DFT results

## Fe₃Pd₈ (C2/m)
DFT-r2SCAN results
magnetic moment per atom: 1.11 μ_B/atom

## Ba₂MnTaO₆ (C2/c)
r2SCAN+U results
magnetic moment per atom: 0.00 μ_B/atom

## ZrTi₂Nb (Pmma)
DFT-r2SCAN results
magnetic moment per atom: 0.00 μ_B/atom

## Sr₂InPuO₆ (P2₁/c)
DFT-r2SCAN results
magnetic moment per atom: 0.30 μ_B/atom